We ran DFT-PBEsol on CoNi4AlSi4 in Cmmm and found that its mean Si–neighbor distance (8 nearest neighbors) is 2.414 Å.